Simulation summary

powellite (MoCaO4), (001) slab, 5.7-Å-thick slab | MACE-MPA-0 (machine-learned potential) | E_surf: 0.45 J/m^2
B2 ScAg [Pm-3m], (110) surface, 7.3 Å film | PET-OMat-S (machine-learned potential) | E_surf: 1.03 J/m^2
tetragonal Sn2Fe [I4/mcm], (101) slab, 8.1-Å-thick slab | DFT-PBEsol (remark: not the ground state) | E_surf: 0.94 J/m^2
wurtzite GaAs, (10-10) slab, 3.4-Å-thick slab | DFT (LDA) | E_surf: 0.59 J/m^2 [measured: GaAs (F-43m): surface energy = 0.76 J/m² (single crystal, (110) face, double cantilever beam)]
CaEu [P-6m2], (11-20) surface, 5.8 Å film | DFT-PBE | E_surf: 0.50 J/m^2
PdS2 [Pbca], (010) surface, 11.2 Å film | DFT (LDA) | E_surf: 0.81 J/m^2
monoclinic ordered In0.5Ga0.5N [Cm], (010) slab, 5.1-Å-thick slab | DFT-r2SCAN (remark: doubtful: it includes the strain energy of another functional's geometry) | E_surf: 1.65 J/m^2
trigonal Sn4CuPd3 [P-3m1], (10-10) slab, 7.1-Å-thick slab | r2SCAN+D3(BJ)-ATM | E_surf: 1.18 J/m^2
hexagonal Hg2La [P6/mmm], (11-20) slab, 5.0-Å-thick slab | revPBE (remark: doubtful: it includes the strain energy of another functional's geometry) | E_surf: 0.58 J/m^2
GeSi2N4 [P21/m], (010) surface, 5.9 Å film | PET-MAD-S 1.6 (machine-learned potential) | E_surf: 2.64 J/m^2
rutile SnO2 [P42/mnm], (100) surface, 4.8 Å film | PBE+D3(BJ) (remark: doubtful: it includes the strain energy of another functional's geometry) | E_surf: 1.39 J/m^2
rhombohedral SnPbSeTe [R3m], (11-20) slab, 6.6-Å-thick slab | DFT-PBE (remark: doubtful: it includes the strain energy of another functional's geometry) | E_surf: 0.34 J/m^2
orthorhombic ordered Ta0.5Nb0.5N [Cmc2_1], (110) slab, 4.1-Å-thick slab | DFT-r2SCAN | E_surf: 2.94 J/m^2
L12 In3Y, (111) slab, 7.9-Å-thick slab | r2SCAN+rVV10 (remark: doubtful: it includes the strain energy of another functional's geometry) | E_surf: 0.93 J/m^2
tetragonal Pb3STe2 [I4/mmm], (100) slab, 6.7-Å-thick slab | MACE-MPA-0 (machine-learned potential) | E_surf: 0.34 J/m^2
trigonal Cu5Pt [P-3m1], (10-10) slab, 6.8-Å-thick slab | PET-OMat-S (machine-learned potential) | E_surf: 1.63 J/m^2
trigonal AlB2P3 [P3m1], (11-20) slab, 8.5-Å-thick slab | RPBE (remark: doubtful: it includes the strain energy of another functional's geometry) | E_surf: 0.78 J/m^2
tetragonal Sn2Mn [I4/mcm], (101) slab, 6.2-Å-thick slab | CHGNet 0.3.0 (machine-learned potential) | E_surf: 0.46 J/m^2
hexagonal RuMo [P-6m2], (11-20) slab, 9.6-Å-thick slab | DFT-PBEsol | E_surf: 2.98 J/m^2
Ga5AlAs6 [Cm], (010) surface, 12.2 Å film | DFT-PBE (remark: doubtful: the reference from which the result counts may be unsound) | E_surf: 0.56 J/m^2
hexagonal TaS [P-6m2], (11-20) slab, 6.5-Å-thick slab | DFT-PBE | E_surf: 1.10 J/m^2
KAg2SbTe4 [I-42m], (100) surface, 18.3 Å film | RPBE (remark: doubtful: it includes the strain energy of another functional's geometry) | E_surf: 0.05 J/m^2
trigonal Al2InN3 [P3m1], (11-20) slab, 9.8-Å-thick slab | DFT-r2SCAN | E_surf: 1.71 J/m^2
AuSn2 [Pbca], (100) surface, 3.5 Å film | DFT-PBEsol | E_surf: 0.60 J/m^2